Formula & Symmetry & Theory & Computed absorption edge offset above E_g [eV] & Optical absorption edge at 10 μm⁻¹ (direct transitions only) [eV] & 589 nm absorption coefficient due to k-conserving transitions [per μm] & Ideal solar cell efficiency for a 0.5 μm thick absorber with direct absorption only [%] \\
\hline
ScCuSrSe3 & Cmcm & r²SCAN shifted to the HSE06 gap & 0.35 & 2.82 & 1.1 & 17.1 \\